{"compound": "Y3TiN4", "space_group": "Cmmm", "method": "DFT (r2SCAN)", "formation energy from the elements [eV/atom]": -1.83}
{"compound": "rock-salt tantalum carbide", "space_group": "Fm3̄m", "method": "DFT (r2SCAN)", "formation energy from the elements [eV/atom]": -0.69, "experimental value": "formation enthalpy -35 kcal/mol (298 K)"}
{"compound": "Zr₅C₄", "space_group": "R3̄m", "method": "DFT (r2SCAN)", "formation energy from the elements [eV/atom]": -0.91}
{"compound": "Nb₄As₃", "space_group": "Cmcm", "method": "r2SCAN+rVV10", "formation energy from the elements [eV/atom]": -0.72}
{"compound": "Y₄Bi₃Te", "space_group": "I4/mmm", "method": "DFT (PBEsol)", "formation energy from the elements [eV/atom]": -1.10}
{"compound": "AuAsS", "space_group": "Pca2₁", "method": "rev-vdW-DF2", "formation energy from the elements [eV/atom]": -0.09}
{"compound": "CeMn₂Si₂", "space_group": "I4/mmm", "method": "DFT (r2SCAN)", "formation energy from the elements [eV/atom]": -0.61}
{"compound": "BaGe3", "space_group": "P63/mmc", "method": "DFT (r2SCAN)", "formation energy from the elements [eV/atom]": -0.39}
{"compound": "Sc₂AlTi₂N₃", "space_group": "P6₃/mmc", "method": "DFT (r2SCAN)", "formation energy from the elements [eV/atom]": -1.69}
{"compound": "Ba2NbN3", "space_group": "C2/c", "method": "DFT (r2SCAN)", "formation energy from the elements [eV/atom]": -1.26}
{"compound": "TiSnO₄", "space_group": "P4̄2₁m", "method": "DFT (r2SCAN)", "formation energy from the elements [eV/atom]": -2.55}
{"compound": "La₂SbS₅", "space_group": "Pbam", "method": "hybrid DFT (HSE06)", "formation energy from the elements [eV/atom]": -1.59}
{"compound": "MnNi₁₅Ge₄", "space_group": "P4/mmm", "method": "DFT (r2SCAN)", "formation energy from the elements [eV/atom]": -0.23}
{"compound": "fluorite calcium fluoride", "method": "DFT (r2SCAN)", "formation energy from the elements [eV/atom]": -4.25, "experimental value": "formation enthalpy -1215 kJ/mol (fluorite, 298 K)"}
{"compound": "Y₄Te₇", "space_group": "P4̄2m", "method": "r2SCAN+rVV10", "formation energy from the elements [eV/atom]": -1.50}
{"compound": "Mg3Nb2O8", "space_group": "C2/m", "method": "DFT (r2SCAN)", "formation energy from the elements [eV/atom]": -2.95}